## SrCaNi2Zn in Imm2, on the lattice of SrCaPd2Zn
MS-PBEl results
DOS within ~0.2 eV of EF: 0.577 states/eV per atom